Computed values

Q: What does r2SCAN give for ordered CuGa0.5Al0.5Se2 in I-4?
A: The net moment is 0.00 μB per atom.